Calculated properties

Q: What does AM05 give for Ca$_{6}$W$_{2}$N$_{6}$O (R$\bar{3}$) (3 GPa)?
A: The electron effective mass is 1.37 electron masses.

Q: What does HSE06 give for Ga$_{2}$Te$_{5}$ (I4/m)?
A: The electron effective mass is 0.20 electron masses.

Task: estimate the PBEsol result for Ba2CuAg3O4 (C2/m) (-1.2% biaxial strain in the (001) plane).
Answer: electron effective mass 1.18 electron masses

Task: estimate the rVV10 result for MnC18N5H16O4 (P-1) (+1.5% uniaxial strain along [001]) (remark: doubtful: the cell isn't fully relaxed).
Answer: electron effective mass 3.06 electron masses

Task: estimate the PBEsol result for CaCu$_{2}$GeS$_{4}$ (I$\bar{4}$2m).
Answer: electron effective mass 0.22 electron masses

Q: What does r2SCAN give for ordered Sr$_{0.5}$Ca$_{0.5}$O (R$\bar{3}$m)?
A: The electron effective mass is 0.54 electron masses.

Q: What does HSE06 give for Be$_{2}$Zn$_{5}$S$_{7}$ (R3m)?
A: The electron effective mass is 0.27 electron masses.

Task: estimate the r2SCAN result for Na$_{2}$YBiO$_{4}$ (P2/m).
Answer: electron effective mass 0.49 electron masses

Task: estimate the LDA result for CaCdPH (P6$_{3}$mc) ((0001) in-plane biaxial strain of +2%, no out-of-plane cell relaxation).
Answer: electron effective mass 0.16 electron masses

Task: estimate the LMBJ result for Hg$_{2}$TlAlCl$_{4}$ (Cm) (remark: doubtful: the k-points may have missed a band edge, or a crossing of bands).
Answer: electron effective mass 0.83 electron masses

Q: What does r2SCAN give for RbTe (Pbam) (+0.8% [100] uniaxial strain)?
A: The electron effective mass is 0.93 electron masses.

Task: estimate the r2SCAN result for CaSnN2 (P4/nmm).
Answer: electron effective mass 0.21 electron masses

Q: What does HSE06 give for C$_{10}$H$_{10}$FeN$_{4}$O$_{10}$ (P$\bar{1}$) (3 GPa)?
A: The electron effective mass is 2.41 electron masses.

Q: What does r²SCAN+rVV10 give for CO$_{2}$ (Cmce) (2 GPa) (remark: doubtful: the result may have an error that comes from the set-up or the analysis)?
A: The electron effective mass is 0.95 electron masses.

Task: estimate the mBEEF result for YNbIr$_{2}$Sb$_{2}$ (Pmn2$_{1}$).
Answer: electron effective mass 0.68 electron masses

Task: estimate the HSEsol result for CH$_{7}$P$_{7}$O$_{4}$ (Pc).
Answer: electron effective mass 2.38 electron masses